Calculated properties

## TiC(111)/4H-SiC(0001) interface with As substituted for Si, 3.05×10¹⁴ cm⁻²
r2SCAN results
remark: the cell has a built-in field; a lone dopant may differ; an idealized interface; this method failed its lab check on Si and Ge
electron barrier height: 0.84 eV
hole Schottky barrier height: 1.76 eV

## Sb<sub>2</sub>Te<sub>2</sub>Se/HfSe<sub>2</sub> heterobilayer
r²SCAN+rVV10 with HSE06 band edges results
conduction band offset ΔE<sub>c</sub> (positive if lower in the bottom layer): 0.224 eV

## hexagonal WN(0001)/orthorhombic SrV<sub>2</sub>O<sub>6</sub>(001) interface
r²SCAN+rVV10 results
shortest interatomic distance across the interface: 1.83 Å
interface dipole: 0.80 eV

## Al<sub>x</sub>Ga<sub>1−x</sub>N (x = 0.25)/In<sub>0.0625</sub>Al<sub>0.875</sub>Ga<sub>0.0625</sub>N heterojunction, coherently strained to (0001)-oriented GaN
HSE06+SOC results
conduction band offset ΔE<sub>c</sub> (positive if lower in the first layer): 0.616 eV
computed E<sub>g</sub>(first layer): 3.683 eV
computed E<sub>g</sub>(second layer): 4.608 eV

## amorphous Ga<sub>0.8</sub>In<sub>0.2</sub>O<sub>1.29</sub>N<sub>0.14</sub> on top of 4H-SiC
r2SCAN results
remark: a learned potential made the glass
dielectric film density: 5.459 g cm⁻³
ion-clamped dielectric constant of the insulator: 3.911

## P63/mmc Sr(0001) on C2/m CuAl(001)
r²SCAN+rVV10 results
work of interfacial separation: 2.17 J/m^2
shortest interatomic distance across the interface: 2.93 Å
work function of the film minus that of the substrate: -1.51 eV

## Cd(0001)/W-terminated W<sub>2</sub>B(001) interface
r²SCAN+rVV10 results
work of separation (WoS): 2.77 J/m^2
wetting angle θ: 0 degrees
interface distance d<sub>int</sub>: 2.37 Å

## AgMg(110)/Ti-terminated Ti<sub>2</sub>GaC(0001) interface
r²SCAN+rVV10 results
work of separation (WoS): 3.18 J/m^2
interfacial work of adhesion (bounded above by 2γ of the metal): 2.18 J/m^2
wetting angle θ: 0 degrees
interface distance d<sub>int</sub>: 2.46 Å

## tetragonal TiAl(110)/defect chalcopyrite ZnIn<sub>2</sub>Se<sub>4</sub>(100) interface
r²SCAN+rVV10 results
remark: this method failed a lab check: work of separation
work of interfacial separation: 1.50 J/m^2

## α-Al(111)/orthorhombic Gd<sub>3</sub>GaO<sub>6</sub>(110) interface
r²SCAN+rVV10 results
shortest interatomic distance across the interface: 1.89 Å
interface dipole: 2.09 eV

## tetragonal AgInS<sub>2</sub>(110) on top of tetragonal AgGaSe<sub>2</sub>(110), lattice match 2
HSE06 results
remark: not checked against measurements
valence band offset ΔE<sub>v</sub> (positive if lower in the substrate): -0.32 eV
conduction band offset ΔE<sub>c</sub> (positive if lower in the substrate): -0.27 eV

## GaN(000-1)–V<sub>2</sub>C interface
r²SCAN with HSE06 band edges results
remark: this method failed its lab check
φ<sub>Bn</sub>: 0.67 eV
φ<sub>Bp</sub>: 2.48 eV

## crystalline Os<sub>3</sub>Pd on an amorphous ZrO<sub>2</sub> substrate
r2SCAN results
remark: a learned potential made the glass
electrode work function (WF) after interface cleavage: 5.291 eV
work per unit area to separate the interface without relaxation: 1.677 J/m^2

## ZnSe0.4375Te0.5625/Hg0.4375Cd0.5625Se on GaSb(001)
HSE06+SOC results
conduction band offset ΔE<sub>c</sub> (positive if lower in the first layer): -1.376 eV
valence band offset ΔE<sub>v</sub> (positive if lower in the second layer): 0.323 eV
computed E<sub>g</sub>(first layer): 1.661 eV
computed E<sub>g</sub>(second layer): 0.608 eV

## chalcopyrite AgInTe<sub>2</sub>(110) on top of orthorhombic YF<sub>3</sub>(111)
r²SCAN+rVV10 with HSE06 band edges results
valence band offset ΔE<sub>v</sub> (positive if lower in the substrate): 5.74 eV
conduction band offset ΔE<sub>c</sub> (positive if lower in the substrate): -3.78 eV

## tetragonal ZnSnP<sub>2</sub>(100) on top of cubic Ge(100), lattice match 2
HSE06 results
remark: this method missed its lab check
valence band offset ΔE<sub>v</sub> (positive if lower in the substrate): -0.73 eV
conduction band offset ΔE<sub>c</sub> (positive if lower in the substrate): 0.27 eV

## tetragonal CuInS<sub>2</sub>(101) on top of trigonal ZrSe<sub>2</sub>(0001)
r²SCAN+rVV10 with HSE06 band edges results
valence band offset ΔE<sub>v</sub> (positive if lower in the substrate): -0.10 eV
conduction band offset ΔE<sub>c</sub> (positive if lower in the substrate): 0.25 eV

## hexagonal Nb<sub>3</sub>Se<sub>4</sub>(10-10)/tetragonal NiSi<sub>3</sub>P<sub>4</sub>(100) interface
r²SCAN+rVV10 results
shortest interatomic distance across the interface: 2.45 Å
interface dipole: -1.41 eV

## P21 HfZrO4(10-2) on Fm-3m Al(111)
r²SCAN+rVV10 results
remark: this method missed its lab check
static dielectric constant κ of the film's parent bulk crystal perpendicular to the interface: 20.7
ion-clamped dielectric constant of the film's bulk crystal perpendicular to the film plane: 4.86

## cubic HfO<sub>2</sub>(110)/cubic CdSe(110) interface
r²SCAN+rVV10 results
work of interfacial separation: 0.76 J/m^2
shortest interatomic distance across the interface: 2.25 Å
interface dipole: -1.65 eV

## cubic CaF<sub>2</sub>(111) on top of tetragonal MgSiAs<sub>2</sub>(110)
r²SCAN+rVV10 with HSE06 band edges results
valence band offset ΔE<sub>v</sub> (positive if lower in the substrate): -5.69 eV
conduction band offset ΔE<sub>c</sub> (positive if lower in the substrate): 2.04 eV

## Al- or Ga-site Sn at the Al<sub>0.5</sub>Ga<sub>0.5</sub>As-on-GaAs(001) interface, 0.78×10¹⁴ cm⁻²
r2SCAN results
segregation energy from bulk GaAs: -0.01 eV
segregation energy from bulk Al<sub>0.5</sub>Ga<sub>0.5</sub>As: 0.02 eV

## C2/m As2Te3(201) on C2/m Lu2Si2O7(110)
r²SCAN+rVV10 with HSE06 band edges results
valence band offset ΔE<sub>v</sub> (positive if lower in the substrate): 3.07 eV
conduction band offset ΔE<sub>c</sub> (positive if lower in the substrate): -2.99 eV

## cubic InAs(100) on top of chalcopyrite MgGeAs<sub>2</sub>(001)
r²SCAN+rVV10 with dielectric-dependent hybrid r²SCAN band edges results
remark: not checked against measurements
valence band offset ΔE<sub>v</sub> (positive if lower in the substrate): 0.24 eV
conduction band offset ΔE<sub>c</sub> (positive if lower in the substrate): -1.16 eV

## monolayer MoSe<sub>2</sub> on a PtTe electrode
r²SCAN+rVV10 results
energy per unit area to separate the interface into unrelaxed slabs: 0.341 J/m^2
vertical distance between the monolayer and the surface: 3.429 Å
work function Φ of the contact: 4.794 eV
vacuum level shift on adding the 2D layer: 0.042 eV

## orthorhombic PtGeSe(010)/cubic InAs(100) interface
r²SCAN+rVV10 results
work of interfacial separation: 0.91 J/m^2
shortest interatomic distance across the interface: 2.74 Å
interface dipole: 1.07 eV

## face-centered cubic Ag(110) on top of cubic ZrO<sub>2</sub>(110)
r²SCAN+rVV10 with HSE06 band edges results
remark: this method failed a lab check: a barrier's change between two metals on one substrate
φ<sub>Bn</sub>: 1.70 eV
φ<sub>Bp</sub>: 3.30 eV

## SiGe(001)–ReB<sub>2</sub> interface
r2SCAN results
interfacial energy per unit area (γ<sub>int</sub>): 2.52 J/m^2

## crystalline HfWC<sub>2</sub> on an amorphous ZrO<sub>2</sub> substrate, with 4.5 interfacial O atoms per nm²
r²SCAN with HSE06 band edges results
remark: a learned potential made the glass; doubtful
φ<sub>Bp</sub>: 4.053 eV

## tetragonal CuGaS<sub>2</sub>(110) on top of tetragonal CuAlS<sub>2</sub>(110)
r²SCAN+rVV10 with HSE06 band edges results
valence band offset ΔE<sub>v</sub> (positive if lower in the substrate): 0.31 eV

## pyrite-type PdAs<sub>2</sub>(110) on top of orthorhombic ScAlN<sub>2</sub>(010) [wurtzite (10-10)]
r²SCAN+rVV10 with HSE06 band edges results
remark: this method failed a lab check: a barrier's change between two metals on one substrate
φ<sub>Bn</sub>: 1.84 eV
φ<sub>Bp</sub>: 2.37 eV

## Ge(110)–Ni<sub>3</sub>Si interface
r2SCAN results
interfacial energy per unit area (γ<sub>int</sub>): 0.72 J/m^2